Computed values

| compound | space group | system | functional | remark | EA [eV] |
|---|---|---|---|---|---|
| (100) SrCrMn₂F₈ surface | Cmmm, #65 | 7.0 Å thick film | HSEsol | not the ground state | 2.92 |